At the DFT-PBEsol level, K2LiVS4 (No. 70) (ε_biax = +1% in the (001) plane) shows a harmonic average of the effective mass of holes over crystal directions of 2.065 m₀, a strain-induced change in total energy of 0.314 meV/atom and a ⟨σ_∥⟩ (tension positive) of 0.361 GPa.
According to DFT (r2SCAN), GeSi2O6 (C2) (+3% biaxial strain in the (001) plane, other dimensions held) (remark: doubtful) has a harmonic average of the effective mass of holes over crystal directions of 3.362 m₀.
At the DFT-PBEsol level, yttrium tantalate (No. 115) (remark: doubtful) shows a harmonic average of the effective mass of holes over crystal directions of 1.326 m₀.
At the mBJ level, H2ZnSO5 (P-1) (-3.6% biaxial strain in the (100) plane) (remark: doubtful: the differences between the cells may be largely numerical noise or rounding) shows a harmonic average of the effective mass of holes over crystal directions of 2.381 m₀.
According to MS2, GaAlN2 (No. 156) (uniaxial strain ∥ [0001]: -1%) has a harmonic average of the effective mass of holes over crystal directions of 0.645 m₀, a strain-induced change in total energy of 1.208 meV/atom and a σ (uniaxial, tension positive) of -3.322 GPa.
According to DFT (r2SCAN), MgZnSn2O6 (No. 146) (pressure: 8 GPa) has a harmonic average of the effective mass of holes over crystal directions of 1.988 m₀.
According to DFT (r2SCAN), silver tetrathiophosphate (No. 31) ((001) biaxial strain, ε_∥ = +3.6%, ε_⊥ = 0) has a harmonic average of the effective mass of holes over crystal directions of 0.951 m₀, a strain-induced change in total energy of 19.04 meV/atom and a ⟨σ_∥⟩ (tension positive) of 3.701 GPa.
According to DFT (r2SCAN), ZrCoBi (No. 216) (ε_biax = +4.5% in the (110) plane) has a harmonic average of the effective mass of holes over crystal directions of 0.325 m₀, a strain-induced change in total energy of 50.55 meV/atom and a ⟨σ_∥⟩ (tension positive) of 8.453 GPa.